Computed values

monoclinic RbKCoCl4 (P21/m, No. 11) by r²SCAN+U+rVV10 => m*_DOS (electrons) 15 m_e, 300 K effective density of conduction-band states N_C 1.5e+21 cm^-3, ΔE to next CB (same spin) 0.00 eV, effective mass (holes) 11 m_e, m_h* (DOS) 10 m_e, effective density of states at the valence band edge at 300 K 8.3e+20 cm^-3
monoclinic LiAgIrF6 (C2/c, No. 15) by r²SCAN => m*_DOS (electrons) 4.7 m_e, 300 K effective density of conduction-band states N_C 2.6e+20 cm^-3, ΔE to next CB (same spin) 0.00 eV, ΔE from CBM to opposite-spin CBM 2.46 eV, effective mass (holes) 2.7 m_e, m_h* (DOS) 1.8 m_e
Mg2InTaN4 (I-42m) by r²SCAN => m*_DOS (electrons) 1.3 m_e, 300 K effective density of conduction-band states N_C 3.8e+19 cm^-3, E_CB2 − E_CB1 1.39 eV, effective mass (holes) 1.9 m_e, m_h* (DOS) 5.1 m_e, effective density of states at the valence band edge at 300 K 2.9e+20 cm^-3
cubic Fr2YInI6 (Fm-3m, No. 225) by r²SCAN+rVV10 => m*_DOS (electrons) 2.1 m_e, 300 K effective density of conduction-band states N_C 7.8e+19 cm^-3, E_CB2 − E_CB1 0.09 eV, effective mass (holes) 0.54 m_e, m_h* (DOS) 1.3 m_e, effective density of states at the valence band edge at 300 K 3.6e+19 cm^-3
triclinic C14H14BrFO (P1, No. 1) by r²SCAN+rVV10 => m*_DOS (electrons) 7.9 m_e, 300 K effective density of conduction-band states N_C 5.5e+20 cm^-3, E_CB2 − E_CB1 0.02 eV, effective mass (holes) 8.1 m_e, m_h* (DOS) 5.9 m_e, effective density of states at the valence band edge at 300 K 3.6e+20 cm^-3
NaTl3Cl6 (P21/c) by r²SCAN+rVV10 => m*_DOS (electrons) 1.3 m_e, 300 K effective density of conduction-band states N_C 3.5e+19 cm^-3, E_CB2 − E_CB1 0.31 eV, effective mass (holes) 2.4 m_e, m_h* (DOS) 5.0 m_e, effective density of states at the valence band edge at 300 K 2.8e+20 cm^-3
Na3LuSi2O7 (P63/m) by r²SCAN => m*_DOS (electrons) 0.51 m_e, 300 K effective density of conduction-band states N_C 9.1e+18 cm^-3, E_CB2 − E_CB1 0.66 eV, effective mass (holes) 21 m_e, m_h* (DOS) 18 m_e, effective density of states at the valence band edge at 300 K 1.9e+21 cm^-3
monoclinic CsFe2P5O16 (Pc, No. 7) by r²SCAN+U => m*_DOS (electrons) 28 m_e, 300 K effective density of conduction-band states N_C 3.6e+21 cm^-3, ΔE to next CB (same spin) 0.01 eV, effective mass (holes) 33 m_e, m_h* (DOS) 14 m_e, effective density of states at the valence band edge at 300 K 1.3e+21 cm^-3
triclinic Mn4Si5O15 (P-1, No. 2) by r²SCAN+U => m*_DOS (electrons) 6.6 m_e, 300 K effective density of conduction-band states N_C 4.3e+20 cm^-3, ΔE to next CB (same spin) 0.00 eV, effective mass (holes) 16 m_e, m_h* (DOS) 9.9 m_e, effective density of states at the valence band edge at 300 K 7.9e+20 cm^-3
FrTlCl2 (R-3m) by r²SCAN+rVV10 => m*_DOS (electrons) 0.45 m_e, 300 K effective density of conduction-band states N_C 7.5e+18 cm^-3, E_CB2 − E_CB1 1.87 eV, effective mass (holes) 1.9 m_e, m_h* (DOS) 6.8 m_e, effective density of states at the valence band edge at 300 K 4.5e+20 cm^-3
Li2MgNpSe4 (P2/m) by r²SCAN => m*_DOS (electrons) 17 m_e, 300 K effective density of conduction-band states N_C 1.8e+21 cm^-3, ΔE to next CB (same spin) 0.00 eV, effective mass (holes) 1.3 m_e, m_h* (DOS) 2.0 m_e, effective density of states at the valence band edge at 300 K 7.1e+19 cm^-3
tetragonal Na2U2O5F2 (I4/mmm, No. 139) by r²SCAN+U => m*_DOS (electrons) 21 m_e, 300 K effective density of conduction-band states N_C 2.4e+21 cm^-3, ΔE to next CB (same spin) 0.00 eV, m_h* (DOS) 35 m_e, effective density of states at the valence band edge at 300 K 5.3e+21 cm^-3, separation of the two highest valence bands in the VBM spin channel 0.00 eV
monoclinic V2OF7 (Cm, No. 8) by r²SCAN+U+rVV10 => m*_DOS (electrons) 12 m_e, 300 K effective density of conduction-band states N_C 1.1e+21 cm^-3, ΔE to next CB (same spin) 0.22 eV, ΔE from CBM to opposite-spin CBM 0.19 eV, effective mass (holes) 14 m_e, m_h* (DOS) 17 m_e
Zn2MnTaO6 (P1) by r²SCAN+U => m*_DOS (electrons) 2.5 m_e, 300 K effective density of conduction-band states N_C 1e+20 cm^-3, ΔE to next CB (same spin) 1.62 eV, effective mass (holes) 1.8 m_e, m_h* (DOS) 2.2 m_e, effective density of states at the valence band edge at 300 K 8.2e+19 cm^-3
orthorhombic BaCuV2O7 (Pnma, No. 62) by r²SCAN => m*_DOS (electrons) 6.5 m_e, 300 K effective density of conduction-band states N_C 4.2e+20 cm^-3, ΔE to next CB (same spin) 0.00 eV, ΔE from CBM to opposite-spin CBM 1.22 eV, effective mass (holes) 27 m_e, m_h* (DOS) 16 m_e
triclinic AgBi3O2(PO4)2 (P1, No. 1) by r²SCAN => m*_DOS (electrons) 2.6 m_e, 300 K effective density of conduction-band states N_C 1.1e+20 cm^-3, E_CB2 − E_CB1 0.57 eV, effective mass (holes) 2.8 m_e, m_h* (DOS) 4.0 m_e, effective density of states at the valence band edge at 300 K 2e+20 cm^-3